Task: estimate the DFT-r2SCAN result for Hf5RhRu4 in P4/mmm (+2% biaxial strain in the (001) plane) (remark: doubtful).
Answer: near-Fermi-level density of states (DOS, window half-width ≈ 0.2 eV) 0.337 states/eV per atom and E$_{strained}$ − E$_{unstrained}$ 17.40 meV atom⁻¹

Task: estimate the DFT-r2SCAN result for TaNbN2 in P-3m1 (+0.75% biaxial strain in the (11-20) plane).
Answer: near-Fermi-level density of states (DOS, window half-width ≈ 0.2 eV) 0.249 states/eV per atom, E$_{strained}$ − E$_{unstrained}$ 2.206 meV atom⁻¹ and average in-plane stress (σ$_{xx}$ + σ$_{yy}$)/2 (tensile > 0) 4.667 GPa

Task: estimate the DFT-PBEsol result for KNp$_2$Te$_6$ in Immm, orthorhombic (ε$_{biax}$ = +3% in the (001) plane, all other strains zero).
Answer: near-Fermi-level density of states (DOS, window half-width ≈ 0.2 eV) 1.748 states/eV per atom, spin polarization P close to the Fermi level 90.03 %, E$_{strained}$ − E$_{unstrained}$ 16.92 meV atom⁻¹ and average in-plane stress (σ$_{xx}$ + σ$_{yy}$)/2 (tensile > 0) 2.636 GPa

Task: estimate the SOGGA result for ScRhSnAl$_4$ in P4/mmm, tetragonal.
Answer: near-Fermi-level density of states (DOS, window half-width ≈ 0.2 eV) 0.341 states/eV per atom

Task: estimate the DFT-HSE06 result for CaAuZn$_2$Ga in I4mm, tetragonal (constrained to the SrAuZn$_2$Ga lattice).
Answer: near-Fermi-level density of states (DOS, window half-width ≈ 0.2 eV) 0.406 states/eV per atom

Task: estimate the r2SCAN+SOC result for SbS in P6$_3$/mmc, hexagonal.
Answer: near-Fermi-level density of states (DOS, window half-width ≈ 0.2 eV) 0.436 states/eV per atom

Q: What does DFT-r2SCAN give for ZnGaSnBi3 in Imm2?
A: The near-Fermi-level density of states (DOS, window half-width ≈ 0.2 eV) is 0.106 states/eV per atom.

Q: What does PBEsol+SOC give for tetragonal CeRu₂As₂ in I4/mmm (-1% biaxial strain in the (001) plane)?
A: The near-Fermi-level density of states (DOS, window half-width ≈ 0.2 eV) is 1.354 states/eV per atom, the maximum atom-resolved spin moment is 0.379 μB and the max. abs. orbital moment on a single atom is 0.322 μB.